Calculated properties

crystal  case  theory  remark  isotropic ¹⁹⁹Hg hyperfine coupling a [MHz]  anisotropic ¹⁹⁹Hg hyperfine constant b (A∥ = a + 2b) [MHz]
alpha-quartz SiO₂  Hg_{Si}, charge +1, spin 3/2, about C1 symmetry, nucleus: Hg with 2 O at 1.93 to 1.98 Å, part of the defect, 2.49 Å from the atom with the most spin  r²SCAN on HSE06 geometries  a lower, rearranged state exists; the ground state is unsure; the isotropic part lacks core polarization  -106  -21.7